According to HSE06 on r²SCAN geometries, a Zn atom (bonded to 4 O at 1.85 to 2.05 Å) in a-InGaZnO4 at a low density of 4.75 g/cm³ (non-defective cell, melt-quench realization 8) (remark: such values missed their lab check; a learned potential made the glass) has a ⁶⁷Zn NQCC (C_Q) of 31.8 MHz.